Computed values

| crystal | system | theory | remark | net Rh growth per cycle (200 °C) [atoms/nm²] | net Rh growth per cycle (300 °C) [atoms/nm²] | net Rh growth per cycle (400 °C) [atoms/nm²] |
|---|---|---|---|---|---|---|
| two-step (AB) thermal ALD of Rh on single-crystal Rh(111), A = RhH(PF₃)₄, B = (CH₃)₃CNH₂ | doses: 10 Pa for 2 s then 100 Pa for 10 s, with 5 s purges | a mean-field microkinetic model on rev-vdW-DF2 (worse than guessing on published processes) | this model missed its lab check; no growth of Rh, with solid C favoured; that may be false, as this functional puts deposition too far uphill; the precursor alone deposits more if its residues can form a compound | 0.00 | 0.00 | 0.013 |